Computed values

O vacancy near the o-HfO2(100)/a-SiO2 interface, 0.3 Å into the orthorhombic HfO2 from interface 2, at a site bonded to 2 Hf + 1 Si by HISS (remark: one site in one model; a metastable level in HSE06; the defect moves or rebonds away from this site; a nearby site is lower; a lower state of another sort isn't counted; not converged with the cell's size; the same calculation in HSE06 missed its lab check) → transition level above valence band of orthorhombic HfO2 (+2/+1) 5.82 eV